Computed values

TiFeGa (space group I4mm) by r2SCAN meta-GGA (remark: doubtful) => magnetic moment 0.28 μB per atom